Simulation summary

* hydroxylated wurtzite ZnO(0001), with 5.6 bridging OH per nm², reaction OH* + NH3 → NH2* + H2O (surface group's replacement), 1.08 nm² cell: r2SCAN+rVV10 (remark: the polar slab has an unscreened field; the product isn't quite the equation's) length of the new Zn-N bond in the product 2.03 Å